Calculated properties

| crystal | symmetry | system | theory | remark | result |
|---|---|---|---|---|---|
| Hf₃Ge₂ | P4/mbm, #127 | Ge-site Ru (Ru_Ge), sublattice concentration 1/12 | DFT-PBEsol | - | substitution energy E_sub 1.64 eV |
| TeSe₃O | P1, #1 | Se-site I (I_Se) (site 4 of 6), sublattice concentration 1/18 | DFT-r2SCAN | - | lattice parameter along the a axis 4.284 Å; b-axis length 6.347 Å; lattice parameter c 11.10 Å; mean distance between the dopant and its 2 nearest neighbours 3.210 Å; lattice volume change on a per-atom basis 4.168 % |
| Sc₃Se | P1, #1 | neutral C interstitial (Cᵢ), supercell size: 32 atoms | SOGGA | - | N(E) within ~0.4 eV of EF 1.085 states/eV per atom |
| FeBi₂F₈ (010) | C2/m, #12 | film thickness 3.7 Å | DFT-HSE06 | - | IP 6.04 eV |
| AgTeSe4 | P2/c | - | DFT-HSE06 | doubtful: it includes the strain energy of another functional's geometry | enthalpy of formation 0.12 eV/atom |
| PtCu₆ | P1̄, #2 | - | DFT-r2SCAN | - | computed VBM–CBM gap 0.00 eV |
| NaIrS2 | P-3m1 | - | DFT-HSE06 | - | electron effective mass m* 0.39 m_e |
| ordered Mg₀.₁₂₅Cd₀.₅Zn₀.₃₇₅S | Pm, #6 | neutral S monovacancy (V_S) (site 5 of 8), vs. pure elements, 32 atoms/cell | DFT-PBEsol | - | energy of formation 2.46 eV |
| Ca₂Ni₄AlSi₃ | C222, #21 | Si-site Sb (Sb_Si) (4-fold site), sublattice concentration 1/9 | DFT (LDA) | - | N(E) within ~0.4 eV of EF 0.599 states/eV per atom |
| Al₆P₅As | C2, #5 | - | SCAN+rVV10 | doubtful: it includes the strain energy of another functional's geometry | enthalpy of formation -0.71 eV/atom |
| Co₄PtAl₅ (110) | P4/mmm, #123 | film thickness 7.9 Å | PET-OMat-S (machine-learned potential) | - | specific surface energy 1.94 J/m2 |
| In₂AlAs₃ | P6₃mc, #186 | neutral native In interstitial (Inᵢ), vs. pure elements, 36 atoms/cell | DFT-PBEsol | doubtful | energy of formation 2.18 eV |
| MgNi₄As₂ (001) | P4₂/mnm, #136 | film thickness 9.1 Å | r2SCAN+rVV10 | - | E_vac − EF 4.72 eV |
| Ba3SiI2 | Fddd | (010) surface, 3.5 Å film | PET-OMAD-S (machine-learned potential) | - | specific surface energy 0.28 J/m2 |
| Cs₄AsI | R3̄m, #166 | neutral Cs monovacancy (V_Cs) (next to 1 As), vs. pure elements, 24 atoms/cell | SOGGA | - | energy of formation 0.94 eV |
| Ca4Au2Ge | R-3m | (10-11) surface, 8.6 Å film | r2SCAN+rVV10 | - | E_vac − EF 2.72 eV |
| La₂PtZn₃Ga₄ | P4̄m2, #115 | neutral Ga monovacancy (V_Ga) (site 2 of 3), supercell size: 40 atoms | DFT-r2SCAN | - | N(E) within ~0.4 eV of EF 0.459 states/eV per atom |
| Au₆CuIn₂ (110) | P4₂/mnm, #136 | film thickness 12.5 Å | DFT-r2SCAN | - | E_vac − EF 4.71 eV |
| Mg₂SeI₂ | - | Se-site Sb (Sb_Se) in a sheet, sublattice concentration 1/7 | WC | - | CBM depth below vacuum 5.08 eV |
| TiRhCoSn | F-43m | (110) surface, 8.7 Å film | rVV10 | not the ground state; doubtful: it includes the strain energy of another functional's geometry | specific surface energy 1.49 J/m2 |
| Ti₃In (111) | Pm3̄m, #221 | film thickness 11.9 Å | r2SCAN+SOC | - | E_vac − EF 4.34 eV |
| ScCo2NiC | P4/mmm | neutral Sc-on-Ni antisite, 30-atom cell | HSEsol | - | N(E) within ~0.4 eV of EF 0.257 states/eV per atom |
| IrAg₂Zn₅ | C2/m, #12 | neutral Zn on the Ir site (Zn_Ir), supercell size: 32 atoms | DFT-r2SCAN | - | N(E) within ~0.4 eV of EF 0.281 states/eV per atom |
| Ir₄BiAs₃S₄ | R3, #146 | - | DFT-PBEsol | - | total (electronic + ionic) dielectric constant 22.1 |
| In₂GaAs₃ | R3, #146 | Ga-site Fe (Fe_Ga) (site 1 of 2), sublattice concentration 1/4 | DFT-r2SCAN | - | substitution energy E_sub 1.52 eV |
| clinopyroxene MgGeO₃ | - | Mg-site Mo (Mo_Mg) (site 2 of 2), 8.33% Mo substitution | DFT-r2SCAN | doubtful: the moment doesn't fit the electron count, so bands are partly filled on this k-mesh | net magnetic moment of the simulation cell (spin only) 3 μ_B; maximum atom-resolved spin moment 1.948 μ_B |
| PdZrAs₂ (100) | P4/nmm, #129 | film thickness 9.7 Å | DFT-r2SCAN | - | N(E) within ~0.2 eV of EF 0.512 states/eV per atom |
| CsAuH₃ | I4/mmm, #139 | - | DFT-PBEsol | - | Debye temperature from elastic wave velocities 143.6 K |
| Ga4GeSb2Te | I-42m | (100) surface, 15.1 Å film | N12 | - | IP 3.98 eV |
| ZrTeS2 | Pm | - | LAK | doubtful: it includes the strain energy of another functional's geometry | enthalpy of formation -1.08 eV/atom |
| Nb₂VIr₅ | Amm2, #38 | - | PBEsol+SOC | - | N(E) within ~0.4 eV of EF 0.775 states/eV per atom; maximum atom-resolved spin moment 0.560 μ_B; max. abs. orbital moment on a single atom 0.006 μ_B |
| Li₂O (010) | Pnma, #62 | film thickness 7.7 Å | optB88-vdW | - | specific surface energy 1.03 J/m2 |